CaCo2P2 in I4/mmm, (100) face, 7.6 Å thick layer by r2SCAN => density of electronic states g(E) within roughly 0.2 eV on either side of the Fermi level 0.484 states/eV per atom, max. atomic spin moment ms 0.001 Bohr magnetons
Nb2W2Mo in C2/m by LDA => density of electronic states g(E) within roughly 0.2 eV on either side of the Fermi level 0.507 states/eV per atom
ReRu in R-3m, (10-10) surface, 4.7 Å film by PBEsol => density of electronic states g(E) within roughly 0.2 eV on either side of the Fermi level 0.871 states/eV per atom
Ba2CuO3 in Immm, (010) face, 6.2 Å thick layer by PBE+D3(BJ) => density of electronic states g(E) within roughly 0.2 eV on either side of the Fermi level 0.443 states/eV per atom
Mo2SiGe in P21 by r2SCAN => density of electronic states g(E) within roughly 0.2 eV on either side of the Fermi level 0.636 states/eV per atom
ZnAg3 in P63/mmc, (0001) face, 9.3 Å thick layer by PBEsol (remark: doubtful) => density of electronic states g(E) within roughly 0.2 eV on either side of the Fermi level 0.306 states/eV per atom
CaZn2Sb2 in P-3m1 by PBEsol => density of electronic states g(E) within roughly 0.2 eV on either side of the Fermi level 0.049 states/eV per atom
MnCoSb4 in P2/m, (110) face, 11.4 Å thick layer by PBEsol => density of electronic states g(E) within roughly 0.2 eV on either side of the Fermi level 0.576 states/eV per atom, spin polarisation in the vicinity of the Fermi level -19.75 %, max. atomic spin moment ms 2.984 Bohr magnetons
ordered W0.2Mo0.8 in Fmmm, (010) face, 8.9 Å thick layer by PBE => density of electronic states g(E) within roughly 0.2 eV on either side of the Fermi level 0.904 states/eV per atom
3R-calcium disilicide in R-3m, (10-11) face, 9.7 Å thick layer by PBE => density of electronic states g(E) within roughly 0.2 eV on either side of the Fermi level 0.538 states/eV per atom
cobalt distannide in I4/mcm, (101) face, 8.3 Å thick layer by PBE => density of electronic states g(E) within roughly 0.2 eV on either side of the Fermi level 0.740 states/eV per atom
ordered TiSi0.5Ge1.5 in C2 by r2SCAN => density of electronic states g(E) within roughly 0.2 eV on either side of the Fermi level 0.332 states/eV per atom
Fe2Co in Fmmm, (010) face, 4.0 Å thick layer by PBEsol => density of electronic states g(E) within roughly 0.2 eV on either side of the Fermi level 0.913 states/eV per atom, spin polarisation in the vicinity of the Fermi level -47.33 %, max. atomic spin moment ms 2.641 Bohr magnetons
Fe2Ni3 in C2/m, (100) face, 3.6 Å thick layer by LDA => density of electronic states g(E) within roughly 0.2 eV on either side of the Fermi level 1.302 states/eV per atom, spin polarisation in the vicinity of the Fermi level -72.96 %, max. atomic spin moment ms 2.910 Bohr magnetons
Nb2VSn in Ama2, (010) face, 7.3 Å thick layer by PBE => density of electronic states g(E) within roughly 0.2 eV on either side of the Fermi level 1.143 states/eV per atom
Na3As-type rubidium arsenide in P63/mmc by WC (remark: doubtful) => density of electronic states g(E) within roughly 0.2 eV on either side of the Fermi level 0.089 states/eV per atom